- Hf2ZrTaS8 (C2/m), sheet, thickness of 2 layers: r2SCAN+D3(BJ) electronic density of states near the Fermi level (within about 0.2 eV) 0.386 states/eV per atom
- L21 TmPd2Sn: r2SCAN electronic density of states near the Fermi level (within about 0.2 eV) 2.395 states/eV per atom, average electron speed at the Fermi level 1.536 10⁵ m/s, spin polarization near the Fermi level -82.15 %, maximum local spin moment 1.597 μB
- TaWS4 (Pmmn), sheet, 1L: MS-PBEl electronic density of states near the Fermi level (within about 0.2 eV) 0.379 states/eV per atom
- Ti2WCu (P4/mmm), (110) surface, 8.9 Å thin film: r2SCAN+SOC electronic density of states near the Fermi level (within about 0.2 eV) 0.991 states/eV per atom
- Y5AuCu4 (P4/mmm), (110) surface, 9.8 Å thin film: r2SCAN electronic density of states near the Fermi level (within about 0.2 eV) 0.827 states/eV per atom
- Y5RhPd4 (P4/mmm), (101) surface, 13.5 Å film: PBEsol electronic density of states near the Fermi level (within about 0.2 eV) 0.564 states/eV per atom
- alpha-CTa2: PBEsol electronic density of states near the Fermi level (within about 0.2 eV) 0.239 states/eV per atom, average electron speed at the Fermi level 4.427 10⁵ m/s
- Mo2PtC (P-3m1), (10-10) surface, 7.5 Å thin film: HSE06 electronic density of states near the Fermi level (within about 0.2 eV) 0.407 states/eV per atom
- CaRhSb2 (R3m): mBEEF electronic density of states near the Fermi level (within about 0.2 eV) 0.376 states/eV per atom, average electron speed at the Fermi level 5.432 10⁵ m/s
- Sc4NbCo5 (P4/mmm): HISS electronic density of states near the Fermi level (within about 0.2 eV) 0.308 states/eV per atom, spin polarization near the Fermi level 31.58 %, maximum local spin moment 1.717 μB
- SrCa4Ag2 (P21/m), (001) surface, 8.2 Å thin film: r2SCAN (remark: doubtful) electronic density of states near the Fermi level (within about 0.2 eV) 0.676 states/eV per atom
- MoGeSi (P4/mmm), (110) surface, 9.2 Å film: r2SCAN electronic density of states near the Fermi level (within about 0.2 eV) 0.464 states/eV per atom
- ScPdGa (Pnma), (001) surface, 11.2 Å thin film: SOGGA electronic density of states near the Fermi level (within about 0.2 eV) 0.812 states/eV per atom
- TiWO3 (C2/m), (100) surface, 10.4 Å thin film: SCAN+rVV10 electronic density of states near the Fermi level (within about 0.2 eV) 0.491 states/eV per atom
- LiMgPtSb (F-43m), (110) surface, 6.9 Å film: HSE06 electronic density of states near the Fermi level (within about 0.2 eV) 0.214 states/eV per atom
- Sc3NiZn2 (P4/mmm), (110) surface, 9.1 Å film: BEEF-vdW electronic density of states near the Fermi level (within about 0.2 eV) 0.931 states/eV per atom
- BaNi3 (R-3m): PBEsol+SOC electronic density of states near the Fermi level (within about 0.2 eV) 1.067 states/eV per atom
- Ag5SnSe6 (C2/m), (010) surface, 5.8 Å film: r2SCAN+SOC electronic density of states near the Fermi level (within about 0.2 eV) 0.533 states/eV per atom
- ScZrN2 (P4/mmm), (110) surface, 11.3 Å thin film: PBEsol electronic density of states near the Fermi level (within about 0.2 eV) 0.283 states/eV per atom
- TeSe (P212121), (010) surface, 9.9 Å thin film: HSE06 electronic density of states near the Fermi level (within about 0.2 eV) 0.176 states/eV per atom
- ZrIrCu (Cmcm), (100) surface, 4.2 Å thin film: r2SCAN electronic density of states near the Fermi level (within about 0.2 eV) 0.683 states/eV per atom
- Y3C2 (R-3m), (11-20) surface, 9.0 Å thin film: vdW-DF3-opt2 electronic density of states near the Fermi level (within about 0.2 eV) 0.445 states/eV per atom
- La2Au4Ag3, (001) film, thickness ≈ 7 Å, indices referred to the ordered cell: vdW-DF3-opt1 electronic density of states near the Fermi level (within about 0.2 eV) 0.522 states/eV per atom
- YSc2Ir3 (P4/mmm), (110) surface, 9.1 Å thin film: PBEsol electronic density of states near the Fermi level (within about 0.2 eV) 0.562 states/eV per atom
- Mg5Y (P4/mmm), (101) surface, 16.7 Å film: r2SCAN (remark: doubtful) electronic density of states near the Fermi level (within about 0.2 eV) 0.670 states/eV per atom
- ZrRhAu (I4mm), (110) surface, 12.1 Å thin film: r2SCAN electronic density of states near the Fermi level (within about 0.2 eV) 0.564 states/eV per atom
- AuInBi (P63mc): rMS-RPBEl electronic density of states near the Fermi level (within about 0.2 eV) 0.447 states/eV per atom
- Fe2Te (P-3m1), sheet, thickness of 2 layers: HSE06+D3(BJ) electronic density of states near the Fermi level (within about 0.2 eV) 0.326 states/eV per atom, spin polarization near the Fermi level -40.95 %, maximum local spin moment 3.045 μB
- Nb11W (Immm), (001) surface, 14.7 Å thin film: r2SCAN electronic density of states near the Fermi level (within about 0.2 eV) 1.044 states/eV per atom
- MgRh2Zn2 (P4/mbm), (100) surface, 6.9 Å film: r2SCAN electronic density of states near the Fermi level (within about 0.2 eV) 0.453 states/eV per atom
- Ba2YS3, (10-10) film, thickness: approx. 14 Å, indexing: ordered cell, substitution: Ca for outermost Ba: PBEsol electronic density of states near the Fermi level (within about 0.2 eV) 0.380 states/eV per atom
- Fe5CoNi4 (P4/mmm), (110) surface, 5.2 Å thin film: r2SCAN+rVV10 electronic density of states near the Fermi level (within about 0.2 eV) 0.834 states/eV per atom, maximum local spin moment 3.273 μB